First-principles data

Crystal & Space group & Theory & Bulk modulus [GPa] \\
\hline
BiSbTeS2 & Pnma & r²SCAN+D4 & 31 \\
CrSb2O6 & C2/c, No. 15 & r²SCAN+U & 165 \\
NbHf2C2N & Immm, No. 71 & r²SCAN & 277 \\
VTa3C4 & Pm-3m, No. 221 & GGA-PBEsol & 337 \\
Be3Cu29Ge4 & C2/m, No. 12 & r²SCAN & 154 \\
Ni2ZrTm2 & P-1, No. 2 & r²SCAN & 83 \\
TlIO7Se & P-1, No. 2 & r²SCAN+rVV10 & 30 \\
Ru2CoW & Cmcm, No. 63 & r²SCAN & 295 \\
CaB2O4(I) & - & r²SCAN & 84 \\
Co6LiGe6 & P6/mmm, No. 191 & r²SCAN & 172 \\
Ni9Ge4B2 & I-42m, No. 121 & r²SCAN & 189 \\
SnAl4InRh6 & Amm2, No. 38 & r²SCAN & 186 \\